BPSG with an atomic ratio B:P:Si = 3:2:14 (modeled as Si$_{28}$B$_6$P$_4$O$_{75}$), one Cl2 molecule, at one cell's bottleneck, in a ring of 5 Si, 1 B, 1 P and 7 O atoms, centred 2.19 Å from the nearest atom of the undisturbed glass, closest contact Cl to B 2.56 Å by r2SCAN+rVV10 (remark: not checked against measurements; the glass is a bond-switching model) → activation energy for permeation, from the gas phase to the top of the easiest path through the glass 1.17 eV, percolation barrier for diffusion through the glass, measured from the deepest site 1.61 eV, ΔE$_{ZPE}$ for the barrier to permeation 0.05 eV
amorphous SiO$_2$ structure of typical density obtained via bond-switching moves, one Ar atom by PBE0-D3(BJ) on r2SCAN+rVV10 geometries (remark: the same calculation in r2SCAN+rVV10 missed its lab check on average over such films; the glass is a bond-switching model) → median percolation barrier for permeation through 5 glass cells, each measured from the free gas 1.03 eV, overall diffusion barrier along the optimal minimum-energy path (MEP) through the glass, referenced to the lowest-energy site (5-cell median) 1.15 eV
HfSiO$_4$ in the amorphous state, one Ar atom by rev-vdW-DF2 on r2SCAN+rVV10 geometries (remark: not checked against measurements; a learned potential made the glass; in some cells the top is approximate, as no saddle converged) → median percolation barrier for permeation through 5 glass cells, each measured from the free gas 2.17 eV, overall diffusion barrier along the optimal minimum-energy path (MEP) through the glass, referenced to the lowest-energy site (5-cell median) 2.04 eV
Ta$_2$O$_5$ in the amorphous state, one He atom, at one cell's bottleneck, in a ring of 5 Ta and 5 O atoms, centred 1.88 Å from the nearest atom of the undisturbed glass, closest contact He to O 2.15 Å by rev-vdW-DF2 on r2SCAN+rVV10 geometries (remark: not checked against measurements; a learned potential made the glass) → activation energy for permeation, from the gas phase to the top of the easiest path through the glass 0.79 eV, percolation barrier for diffusion through the glass, measured from the deepest site 0.76 eV